RuAg2 in Fm-3m, (111) surface plane, 14.4 Å thick layer; PBE; mean distance to the closest neighbouring atom 2.675 Å; slab thickness between the outermost nuclei 12.22 Å; shortest interatomic distance d_min 2.636 Å
TiO2-B, (100) surface plane, 11.5 Å thick layer; LDA; mean distance to the closest neighbouring atom 1.825 Å; slab thickness between the outermost nuclei 10.02 Å; shortest interatomic distance d_min 1.720 Å
beta-Co, (111) surface plane, 8.0 Å thick layer; PBEsol; mean distance to the closest neighbouring atom 2.395 Å; slab thickness between the outermost nuclei 5.923 Å; shortest interatomic distance d_min 2.395 Å
SrZn2N2 in P-3m1, (11-20) surface plane, 3.6 Å thick layer; r2SCAN; mean distance to the closest neighbouring atom 2.048 Å; slab thickness between the outermost nuclei 2.057 Å; shortest interatomic distance d_min 1.920 Å
Sb2SeTe2 in R3m, atomically thin sheet, layer count 1; PBE+D3(BJ); mean distance to the closest neighbouring atom 2.947 Å; height difference Δz between the highest and lowest atoms 7.286 Å; lattice parameter a 4.159 Å
GeBi2Se4 in R3m, atomically thin sheet, layer count 1; r²SCAN+rVV10; mean distance to the closest neighbouring atom 2.814 Å; height difference Δz between the highest and lowest atoms 10.66 Å; lattice parameter a 4.048 Å
HfZrO4, slab model of the (010) surface, ~7 Å thick ({100} of the parent tetragonal lattice), outermost O replaced by S; PBEsol; mean distance to the closest neighbouring atom 2.178 Å; height difference Δz between the highest and lowest atoms 7.251 Å; dNN between a substituted site and the rest of the film 2.494 Å
LaNi2Si in R-3m, (11-20) surface plane, 4.0 Å thick layer; PBEsol; mean distance to the closest neighbouring atom 2.407 Å; slab thickness between the outermost nuclei 1.980 Å; shortest interatomic distance d_min 2.241 Å
NaAgO in I4/mmm, (110) surface plane, 19.9 Å thick layer; PBEsol; mean distance to the closest neighbouring atom 2.136 Å; slab thickness between the outermost nuclei 17.71 Å; shortest interatomic distance d_min 2.031 Å
YNbO4 in P2_1, (001) surface plane, 10.6 Å thick layer; PBEsol; mean distance to the closest neighbouring atom 2.007 Å; slab thickness between the outermost nuclei 9.546 Å; shortest interatomic distance d_min 1.917 Å
ScGe in Cmcm, (010) surface plane, 10.0 Å thick layer; PBEsol; mean distance to the closest neighbouring atom 2.705 Å; slab thickness between the outermost nuclei 7.481 Å; shortest interatomic distance d_min 2.669 Å
GeSb2Te4 in R3m, atomically thin sheet, layer count 1; rVV10; mean distance to the closest neighbouring atom 3.014 Å; height difference Δz between the highest and lowest atoms 11.34 Å; lattice parameter a 4.303 Å
Co2Cu3 in Immm, (001) surface, 12.2 Å film; PBEsol; mean distance to the closest neighbouring atom 2.412 Å; slab thickness between the outermost nuclei 10.92 Å; shortest interatomic distance d_min 2.402 Å
ZrSSe in P3m1, atomically thin sheet, layer count 1; PBE+D3(BJ); mean distance to the closest neighbouring atom 2.604 Å; height difference Δz between the highest and lowest atoms 3.050 Å; lattice parameter a 3.702 Å
MoReS4 in Pmmn, atomically thin sheet, 4 monolayers; PBE+D3(BJ); mean distance to the closest neighbouring atom 2.386 Å; height difference Δz between the highest and lowest atoms 21.36 Å; average spacing between adjacent layers 6.023 Å
HfTiO4 in I-4m2, (100) surface plane, 7.8 Å thick layer; PBEsol; mean distance to the closest neighbouring atom 1.899 Å; slab thickness between the outermost nuclei 6.599 Å; shortest interatomic distance d_min 1.755 Å
HfZr2N3 in I4/mmm, (001) surface plane, 13.7 Å thick layer; PBE; mean distance to the closest neighbouring atom 2.239 Å; slab thickness between the outermost nuclei 11.52 Å; shortest interatomic distance d_min 2.150 Å
Mg3SSeTe in P3m1, (11-20) surface plane, 4.2 Å thick layer; PBEsol; mean distance to the closest neighbouring atom 2.472 Å; slab thickness between the outermost nuclei 3.078 Å; shortest interatomic distance d_min 2.364 Å
LiLaVO4 in P4/nmm, (100) surface plane, 5.7 Å thick layer; PBE; mean distance to the closest neighbouring atom 1.977 Å; slab thickness between the outermost nuclei 4.010 Å; shortest interatomic distance d_min 1.724 Å
Sn2Sb2Te5 in Cm, (010) surface plane, 6.2 Å thick layer; PBEsol; mean distance to the closest neighbouring atom 2.842 Å; slab thickness between the outermost nuclei 3.856 Å; shortest interatomic distance d_min 2.755 Å
TaW, slab model of the (100) surface, ca. 11 Å thick, outermost tantalum exchanged for molybdenum; LDA; mean distance to the closest neighbouring atom 2.659 Å; height difference Δz between the highest and lowest atoms 9.134 Å; dNN between a substituted site and the rest of the film 2.606 Å
SrPbF4 in R-3m, (11-20) surface plane, 6.2 Å thick layer; PBEsol; mean distance to the closest neighbouring atom 2.439 Å; slab thickness between the outermost nuclei 3.982 Å; shortest interatomic distance d_min 2.401 Å
zinc-blende InSb in F-43m, (110) surface, 18.4 Å film; PBEsol; mean distance to the closest neighbouring atom 2.816 Å; slab thickness between the outermost nuclei 16.73 Å; shortest interatomic distance d_min 2.799 Å
TaWSi4 in Cmmm, (100) surface plane, 4.6 Å thick layer; PBEsol; mean distance to the closest neighbouring atom 2.554 Å; slab thickness between the outermost nuclei 2.667 Å; shortest interatomic distance d_min 2.521 Å